With transition-state theory on r²SCAN+rVV10, we obtain for the reaction C5H9O2* + H* → tBuCOOH at a full inhibitor layer of pivalic acid (bound by tBuCOOH + OH* → C5H9O2* + H2O; 2.8 per nm²) on a-SiO2 slab with 4.1 surface OH per nm² (1.45 nm² cell) (remark: this method missed its lab check on layers' densities and losses; an approximate top, which may be no true saddle; an unconfirmed saddle; one patch of a glass that a learned potential made; the loss may only thin the layer; the saddle covers only part of the step; the slab has a lower form; with estimated vibrations) a log10 of the site-normalized net reaction rate in s⁻¹ at 150 °C, with competing channels neglected of -5.2, a log10 of the site-normalized net reaction rate in s⁻¹ at 250 °C, with competing channels neglected of -0.7, a log10 of the site-normalized net reaction rate in s⁻¹ at 350 °C, with competing channels neglected of 2.2 and a log10 of the site-normalized net reaction rate in s⁻¹ at 450 °C, with competing channels neglected of 4.2.

Calculations on the reaction N-H* + HfCp(NMe2)3 → N-Hf(C5H5)(NMe2)2* + HNMe2 (HfCp(NMe2)3 = (cyclopentadienyl)tris(dimethylamido)hafnium) at a full inhibitor layer of butylamine (bound by BuNH2 → C4H11N*; 1.7 per nm²), less one molecule per cell, on amorphous Si3N4 with 4.3 NH2 and 4.3 NH per 100 Å² of surface (1.16 nm² cell, gas at 10 Pa) with transition-state theory on r²SCAN+rVV10 (remark: not checked against measurements; a spectator ligand has slipped on or left its metal; its edge-sharing tetrahedra may be unusually reactive; one patch of a glass that a learned potential made; the slab has a lower form; with estimated vibrations) yield a log10 of the site-normalized net reaction rate in s⁻¹ at 150 °C, with competing channels neglected of -2.9, a log10 of the site-normalized net reaction rate in s⁻¹ at 250 °C, with competing channels neglected of -3.3 and a log10 of the site-normalized net reaction rate in s⁻¹ at 350 °C, with competing channels neglected of -3.5.

Calculations on the reaction HfI4 → HfI3* + I* at a full inhibitor layer of 3-hexyne (bound by hexyne → C6H9* + ½ H2; 3.4 per nm²), less one molecule per cell, on bare W(110) (1.48 nm² cell, gas at 10 Pa) with transition-state theory on optB88-vdW//r²SCAN+rVV10 (remark: not checked against measurements; an unconfirmed saddle; with estimated vibrations) yield a log10 of the site-normalized net reaction rate in s⁻¹ at 150 °C, with competing channels neglected of 4.0, a log10 of the site-normalized net reaction rate in s⁻¹ at 250 °C, with competing channels neglected of 3.4 and a log10 of the site-normalized net reaction rate in s⁻¹ at 350 °C, with competing channels neglected of 0.7.

Calculations on the reaction O-H* + AlMe3 → O-AlMe2* + CH4 (AlMe3 = trimethylaluminium) at a full inhibitor layer of (dimethylamino)trimethylsilane (bound by SiMe3(NMe2) + H* → SiC3H9* + C2H7N; 2.7 per nm²) on a-Al2O3 slab with 7.2 surface OH per nm² (1.11 nm² cell, gas at 10 Pa) with transition-state theory on optB88-vdW//r²SCAN+rVV10 (remark: not checked against measurements; one patch of a glass that a learned potential made; the slab has a lower form; with estimated vibrations) yield a log10 of the site-normalized net reaction rate in s⁻¹ at 150 °C, with competing channels neglected of 2.1, a log10 of the site-normalized net reaction rate in s⁻¹ at 250 °C, with competing channels neglected of 1.3 and a log10 of the site-normalized net reaction rate in s⁻¹ at 350 °C, with competing channels neglected of 0.7.

With transition-state theory on HSE06-D3(BJ)//r²SCAN+rVV10, we obtain for the reaction O-H* + Ru(PhEt)(Et-chd) → O-Ru(PhEt)(Et-chd·H)* (Ru(PhEt)(Et-chd) = (1-ethyl-1,4-cyclohexadiene)(ethylbenzene)ruthenium) on amorphous HfO2 with 6.7 OH per nm² (1.19 nm² cell, gas at 10 Pa) (remark: r2SCAN+rVV10 missed its lab check on sticking probabilities; a lower path may exist; a structure isn't fully relaxed; crowded by its periodic images; one patch of a glass that a learned potential made; the product can fall back, so it assumes a further step that takes 1 s) a log10 of the site-normalized net reaction rate in s⁻¹ at 150 °C, with competing channels neglected of -10.6, a log10 of the site-normalized net reaction rate in s⁻¹ at 250 °C, with competing channels neglected of -9.2, a log10 of the site-normalized net reaction rate in s⁻¹ at 350 °C, with competing channels neglected of -10.1 and a log10 of the site-normalized net reaction rate in s⁻¹ at 450 °C, with competing channels neglected of -11.0.

With transition-state theory on rev-vdW-DF2//r²SCAN+rVV10, we obtain for the reaction AlH3(NMe3) → AlH2(NMe3)* + H* (AlH3(NMe3) = trihydrido(trimethylamine)aluminium) at a full inhibitor layer of aniline (bound by aniline → C6H6N* + ½ H2; 1.9 per nm²) on bare (0001) face of ruthenium (1.57 nm² cell, gas at 10 Pa) (remark: not checked against measurements; assumes that the H is carried off; no path to this product was searched; with estimated vibrations) a log10 of the site-normalized net reaction rate in s⁻¹ at 150 °C, with competing channels neglected of 4.4, a log10 of the site-normalized net reaction rate in s⁻¹ at 250 °C, with competing channels neglected of 4.4 and a log10 of the site-normalized net reaction rate in s⁻¹ at 350 °C, with competing channels neglected of 4.3.